Calculated properties

BEEF-vdW predicts that InScB2Sb4 (space group I-42m) has a formation energy per atom of 0.2 eV/atom.
r²SCAN predicts that B4FeW (space group Immm) (remark: doubtful) has a formation energy per atom of -0.1 eV/atom.
PET-OMat-S (machine-learned potential) predicts that Sn5SrTe6 (space group C2/m) has a formation energy per atom of -0.5 eV/atom.
PET-OMat-S (machine-learned potential) gives MgSe2Sn3Te2 (space group R3m) a formation energy per atom of -0.5 eV/atom.
GGA-PBEsol predicts that ordered In0.6Al0.4P0.2Sb0.8 (space group R3m) has a formation energy per atom of -0.1 eV/atom.
HSE predicts that PRhY (space group P-62m) (remark: doubtful: it includes the strain energy of another functional's geometry) has a formation energy per atom of -1.4 eV/atom.
HSE gives Y4AsS3 (space group I4/mmm) a formation energy per atom of -2.1 eV/atom.
r²SCAN+rVV10 predicts that GaZr3 (space group P63/mmc) has a formation energy per atom of -0.4 eV/atom.
TM gives Nb5Sn2W (space group P-4m2) (remark: doubtful: it includes the strain energy of another functional's geometry) a formation energy per atom of -0.2 eV/atom.
r²SCAN gives AlCl6Cr (space group R-3) a formation energy per atom of -1.5 eV/atom.
N12 predicts that In2Ga2AsSb3 (space group Pmm2) has a formation energy per atom of -0.1 eV/atom.
HSE gives Cu3SbTe4 (space group I-42m) a formation energy per atom of -0.2 eV/atom.